Computed values

Q: What does rigid-ion Morse (force field) give for the MgZn$_2$O$_3$ (11$\bar{2}$0) surface (P3m1) (d$_{slab}$ = 8.1 Å)?
A: The surface formation energy is 1.28 J/m².

Q: What does PET-OMat-S (machine-learned potential) give for the (101) surface of RuNiSi4 (P4/mmm) (12.7 Å film) (remark: doubtful: the cells may differ in a second way, such as a distortion that only some of them made, so their differences needn't come from the stated change)?
A: The surface formation energy is 1.03 J/m².

Q: What does DFT (LDA) give for the (10-10) surface of Li2ZrF6 (P-31m) (8.6 Å film) (remark: doubtful: it includes the strain energy of another functional's geometry)?
A: The surface formation energy is 0.54 J/m².

Task: estimate the WC result for the (110) surface of pyrite-type ZnSe2 (Pa-3) (4.5 Å film) (remark: doubtful: it includes the strain energy of another functional's geometry).
Answer: surface formation energy 0.46 J/m²

Task: estimate the DFT (LDA) result for the (0001) surface of rhombohedral Sb (R-3m) (14.7 Å film).
Answer: surface formation energy 0.33 J/m²

Q: What does DFT (r2SCAN) give for the (101) surface of MnSi2 (I4/mcm) (9.0 Å film) (remark: doubtful: it includes the strain energy of another functional's geometry)?
A: The surface formation energy is 1.75 J/m².

Q: What does vdW-DF-cx give for the L12 NbCo$_3$ (111) surface (d$_{slab}$ = 12.4 Å) (remark: doubtful: it includes the strain energy of another functional's geometry)?
A: The surface formation energy is 3.30 J/m².

Task: estimate the DFT (r2SCAN) result for the GaInO$_3$ (0001) surface (R$\bar{3}$) (d$_{slab}$ = 14.1 Å).
Answer: surface formation energy 1.34 J/m²

Task: estimate the DFT (PBEsol) result for the PdGa$_2$Al$_2$Ge (11$\bar{2}$0) surface (R3m) (d$_{slab}$ = 8.6 Å).
Answer: surface formation energy 0.91 J/m²

Q: What does DFT (PBEsol) give for the TiTaRuCo (110) surface (P4mm) (d$_{slab}$ = 4.3 Å)?
A: The surface formation energy is 2.26 J/m².

Task: estimate the PET-OMAD-S (machine-learned potential) result for a (001) slab of CuP$_2$ (copper diphosphide) (P2$_1$/c) (d$_{slab}$ = 3.4 Å).
Answer: surface formation energy 1.01 J/m²

Task: estimate the DFT (PBEsol) result for the InGaAlAs$_3$ (11$\bar{2}$0) surface (P3m1) (d$_{slab}$ = 6.2 Å).
Answer: surface formation energy 0.68 J/m²

In experiments on Al (Fm-3m), the mean surface energy is 0.98 J/m² (solid-vapor surface).
Q: What does DFT (r2SCAN) give for a (111) slab of Al (aluminum) (d$_{slab}$ = 6.9 Å)?
A: The surface formation energy is 0.88 J/m².

Task: estimate the DFT (PBEsol) result for the LiAgF$_2$ (110) surface (I$\bar{4}$2d) (d$_{slab}$ = 9.2 Å) (remark: doubtful: it includes the strain energy of another functional's geometry).
Answer: surface formation energy 0.31 J/m²

Q: What does DFT (r2SCAN) give for the (10-10) surface of LiSbTe2 (P-3m1) (14.8 Å film) (remark: doubtful: it includes the strain energy of another functional's geometry)?
A: The surface formation energy is 0.27 J/m².

Q: What does PET-OMat-S (machine-learned potential) give for the (010) surface of AgInSn (Cm) (10.6 Å film)?
A: The surface formation energy is 0.41 J/m².